compound  space group  case  method  remark  result  experimental value
CoPd<sub>5</sub>Br<sub>2</sub>  -  freestanding sheet, on the lattice of CoPd5I2  PBE  -  density of states within about 0.2 eV of the Fermi level 1.255 states/eV per atom; spin polarisation near the Fermi level -57.66 %; largest spin moment on one atom 2.341 μB  -
FePtPd  P3m1  -  PBEsol  not the ground state  density of states within about 0.2 eV of the Fermi level 0.791 states/eV per atom; mean Fermi velocity 4.517 10⁵ m/s; spin polarisation near the Fermi level -51.81 %; largest spin moment on one atom 2.979 μB  -
Heusler LuAu<sub>2</sub>In  -  -1.5% biaxial strain in the (001) plane  r2SCAN  -  density of states within about 0.2 eV of the Fermi level 0.375 states/eV per atom; mean Fermi velocity 9.271 10⁵ m/s; energy relative to the unstrained cell 1.279 meV/atom; mean in-plane stress, positive in tension -0.745 GPa  -
PbSiPAs  R3m, rhombohedral  at 2 GPa  r2SCAN+rVV10  doubtful  density of states within about 0.2 eV of the Fermi level 0.281 states/eV per atom  -
Cu  Fm-3m  at 2.5 GPa  PBE+D3(BJ)  -  density of states within about 0.2 eV of the Fermi level 0.292 states/eV per atom; mean Fermi velocity 11.08 10⁵ m/s  -
WGeSi  I4mm  +1.12% shear strain between [100] and [001]  LDA (VWN)  -  density of states within about 0.2 eV of the Fermi level 0.170 states/eV per atom; mean Fermi velocity 4.855 10⁵ m/s  -
LaRuSi  P4/nmm, tetragonal  -4.5% biaxial strain in the (001) plane  PBEsol  -  density of states within about 0.2 eV of the Fermi level 0.863 states/eV per atom; energy relative to the unstrained cell 59.76 meV/atom; mean in-plane stress, positive in tension -8.782 GPa  -
zirconium(III) nitride (ZrN)  P6<sub>3</sub>/mmc, hexagonal  +1% uniaxial strain along [0001]  PBEsol  -  density of states within about 0.2 eV of the Fermi level 0.399 states/eV per atom; mean Fermi velocity 4.525 10⁵ m/s; energy relative to the unstrained cell 2.082 meV/atom; uniaxial stress, positive in tension 5.105 GPa  -
HfZrNb<sub>2</sub>N<sub>4</sub>  P2/m, monoclinic  +1.6% biaxial strain in the (001) plane, other dimensions held  PBEsol  -  density of states within about 0.2 eV of the Fermi level 0.360 states/eV per atom; energy relative to the unstrained cell 11.18 meV/atom; mean in-plane stress, positive in tension 10.21 GPa  -
NiAs-type SnCu  -  +0.5% uniaxial strain along [0001]  LAK  -  density of states within about 0.2 eV of the Fermi level 0.288 states/eV per atom; mean Fermi velocity 11.77 10⁵ m/s  -
Ta2W3CN4  P-6m2  -1% biaxial strain in the (11-20) plane  r2SCAN  -  density of states within about 0.2 eV of the Fermi level 0.373 states/eV per atom; energy relative to the unstrained cell 5.587 meV/atom; mean in-plane stress, positive in tension -8.004 GPa  -
Co3Pd5Ni2  P3m1  at 7.5 GPa  PBE  -  density of states within about 0.2 eV of the Fermi level 1.303 states/eV per atom; spin polarisation near the Fermi level -67.00 %; largest spin moment on one atom 1.985 μB  -
ditantalum silicide (Ta<sub>2</sub>Si)  Fm-3m, cubic  -  rev-vdW-DF2  -  density of states within about 0.2 eV of the Fermi level 0.641 states/eV per atom; mean Fermi velocity 5.647 10⁵ m/s; shear modulus (Hill average) 28.60 GPa; Young's modulus (Hill average) 81.29 GPa; elastic constant C11 210.1 GPa; elastic constant C12 146.5 GPa  -
Hg<sub>2</sub>PCl  R3m, rhombohedral  on the lattice of Hg2AsCl  PBE  -  density of states within about 0.2 eV of the Fermi level 0.120 states/eV per atom  -
ordered Hf<sub>0.5</sub>Zr<sub>0.5</sub>N  Pmmn, orthorhombic  +1% biaxial strain in the (001) plane  PBEsol  doubtful  density of states within about 0.2 eV of the Fermi level 0.271 states/eV per atom  -
WVN<sub>2</sub>  Imm2, orthorhombic  -  r2SCAN  -  density of states within about 0.2 eV of the Fermi level 0.491 states/eV per atom; mean Fermi velocity 4.089 10⁵ m/s  -
WNbS2Se2  P3m1  +3% biaxial strain in the (0001) plane  GFN1-xTB (tight binding)  -  density of states within about 0.2 eV of the Fermi level 0.814 states/eV per atom; energy relative to the unstrained cell 16.12 meV/atom; mean in-plane stress, positive in tension 4.584 GPa  -
rutile vanadium(IV) oxide  -  -  PBEsol  -  density of states within about 0.2 eV of the Fermi level 0.521 states/eV per atom; spin polarisation near the Fermi level 91.60 %; largest spin moment on one atom 0.914 μB  -
rhombohedral Bi  R-3m  -1.5% uniaxial strain along [1-100]  r2SCAN  doubtful  density of states within about 0.2 eV of the Fermi level 0.049 states/eV per atom  -
TiMoSi<sub>4</sub>  Amm2, orthorhombic  -  PBE  -  density of states within about 0.2 eV of the Fermi level 0.572 states/eV per atom  -
HfZr<sub>4</sub>CN<sub>4</sub>  Imm2, orthorhombic  +1.5% shear strain between [100] and [001]  PBEsol  -  density of states within about 0.2 eV of the Fermi level 0.310 states/eV per atom; energy relative to the unstrained cell 1.903 meV/atom; shear stress 3.430 GPa  -
Pd<sub>3</sub>Cu  Cmmm, orthorhombic  on the lattice of Ni3Cu  WC  -  density of states within about 0.2 eV of the Fermi level 0.761 states/eV per atom  -
In<sub>3</sub>PSb<sub>2</sub>  I4/mmm, tetragonal  -0.8% uniaxial strain along [100]  r2SCAN  -  density of states within about 0.2 eV of the Fermi level 0.549 states/eV per atom; energy relative to the unstrained cell 0.352 meV/atom; uniaxial stress, positive in tension -0.500 GPa  -
Ca<sub>2</sub>CdSnS<sub>4</sub>  P4/mmm, tetragonal  -  LDA (VWN)  -  density of states within about 0.2 eV of the Fermi level 0.091 states/eV per atom  -
indium monobismuthide (InBi)  F-43m, cubic  +1% biaxial strain in the (110) plane  LAK  doubtful  density of states within about 0.2 eV of the Fermi level 0.035 states/eV per atom  -
lanthanum platinum borocarbide (LaPt<sub>2</sub>B<sub>2</sub>C)  I4/mmm, tetragonal  -  r2SCAN  -  density of states within about 0.2 eV of the Fermi level 0.350 states/eV per atom  -
HfNbS<sub>4</sub>  -  freestanding sheet, +2.4% uniaxial strain along a shortest lattice vector  PBE  -  density of states within about 0.2 eV of the Fermi level 0.402 states/eV per atom  -
Mn<sub>2</sub>NCl  P3m1, trigonal  on the lattice of Co2NCl  PBE  -  density of states within about 0.2 eV of the Fermi level 0.787 states/eV per atom; mean Fermi velocity 1.951 10⁵ m/s; spin polarisation near the Fermi level 59.88 %; largest spin moment on one atom 2.477 μB  -
YVO<sub>3</sub>  Imma, orthorhombic  +2% uniaxial strain along [010]  PBEsol  -  density of states within about 0.2 eV of the Fermi level 0.515 states/eV per atom; spin polarisation near the Fermi level 99.13 %; largest spin moment on one atom 1.768 μB; energy relative to the unstrained cell 2.398 meV/atom; uniaxial stress, positive in tension 3.744 GPa  unstrained YVO3 (phase not stated): ordered moment = 1 μB (for V, C-type phase between 77 and 116 K, noncollinear, neutron scattering)
FeCoNi  P3m1  -  revTPSS  -  density of states within about 0.2 eV of the Fermi level 0.898 states/eV per atom; mean Fermi velocity 2.991 10⁵ m/s; spin polarisation near the Fermi level -65.58 %; largest spin moment on one atom 2.655 μB  -
GeCSi<sub>6</sub>  Pm, monoclinic  -4.5% biaxial strain in the (001) plane  PBE  -  density of states within about 0.2 eV of the Fermi level 0.166 states/eV per atom; energy relative to the unstrained cell 47.66 meV/atom; mean in-plane stress, positive in tension -8.889 GPa  -
CaCdGe  P-62m, hexagonal  -  PBEsol  doubtful  density of states within about 0.2 eV of the Fermi level 0.107 states/eV per atom  -